DFT results

Calculations on a palladium-on-aluminum substitution in α-alumina (charge 0, spin 1/2, about C1 symmetry, nucleus: Al with 6 O at 1.85 to 1.98 Å, 2.81 Å from the atom with the most spin) with PBEsol on HSE06 geometries yield a quadrupole coupling eQVzz/h of ²⁷Al of 1.46 MHz and a net spin on the atom (in its Voronoi cell) of -0.001 electrons.
Calculations on a pair made of a nitrogen vacancy and a silicon-on-aluminum substitution in aluminum nitride (charge +1, spin 1/2, about Cs symmetry, nucleus: Al with 4 N at 1.88 to 1.90 Å, 6.3 Å from the atom with the most spin, mean of 2 alike) with hybrid DFT (HSE06) yield a quadrupole coupling eQVzz/h of ²⁷Al of 1.54 MHz, a field-gradient asymmetry η of 0.32, a net spin on the atom (in its Voronoi cell) of 0.005 electrons, a net s spin on the atom (in its PAW sphere) of 0.002 electrons, a net p spin on the atom (in its PAW sphere) of 0.003 electrons and a net d spin on the atom (in its PAW sphere) of 0.001 electrons.